Calculated properties

GeCu2O4 (space group Fddd), +1% biaxial strain in the (110) plane
functional: PBEsol
remark: doubtful: it relaxed to a cell whose proportions differ from the given one's by over 8%
magnetic moment: 0.00 μ_B/atom

Fe-Ir compound Fe$_{5}$Ir (space group C2/m)
functional: mBEEF
magnetic moment: 2.39 μ_B/atom

Fe-Pt-Pd compound Fe$_{2}$PtPd (space group P4/mmm), (001)-plane biaxial strain: +2.4%, cell clamped out of plane
functional: HLE17
magnetic moment: 1.73 μ_B/atom

Ti$_{4}$CrC$_{4}$ (titanium chromium carbide) (space group I4/m)
functional: r²SCAN
magnetic moment: 0.29 μ_B/atom

Mn-Fe-Al compound Mn$_{3}$FeAl$_{4}$ (space group P4/mmm), (110)-plane biaxial strain: +3%, cell clamped out of plane
functional: LDA
magnetic moment: 0.77 μ_B/atom

Mn2CSb (space group P63/mmc)
functional: r²SCAN
magnetic moment: 1.31 μ_B/atom

Sr$_{2}$ZrFeO$_{6}$ (strontium zirconium iron oxide) (space group Fm$\bar{3}$m)
functional: PBEsol
magnetic moment: 0.20 μ_B/atom

HfVN2 (space group I41/amd)
functional: AM05
remark: not the ground state
magnetic moment: 0.29 μ_B/atom

Hf-Zr-Mn compound HfZrMn$_{4}$ (space group F$\bar{4}$3m)
functional: r²SCAN
magnetic moment: 0.76 μ_B/atom

Sr$_{2}$RuAlO$_{6}$ (strontium ruthenium aluminum oxide) (space group Fm$\bar{3}$m), (001) biaxial strain, ε = +0.5%
functional: MS1
remark: not the ground state
magnetic moment: 0.30 μ_B/atom

Ta-Pd-Ni compound TaPd$_{2}$Ni (space group P4/mmm)
functional: r2SCAN+rVV10
magnetic moment: 0.19 μ_B/atom

ScSbNi$_{2}$O$_{6}$ (space group R3), (11$\bar{2}$0) biaxial strain, ε = -1%
functional: r²SCAN
remark: not the ground state
magnetic moment: 0.40 μ_B/atom

KTiF$_{2}$Cl$_{2}$ (space group P4/mmm)
functional: PBEsol
magnetic moment: 0.17 μ_B/atom

CeZrPd2Sb2 (space group C2/m), -3% uniaxial strain along [11-20]
functional: r²SCAN
magnetic moment: 0.00 μ_B/atom

PtNi3 (space group R-3m)
functional: HSE12
magnetic moment: 0.90 μ_B/atom
experimental value: Ni0.75Pt0.25 (alloy): saturation moment per atom = 0.44 μB

CoB (space group P63/mmc), on the lattice of IrB
functional: WC
remark: doubtful
magnetic moment: 0.00 μ_B/atom